First-principles data

Formula & Space group & Theory & Formation energy per atom [eV/atom] \\
\hline
MoCr4Zn & F-43m & LDA & 0.09 \\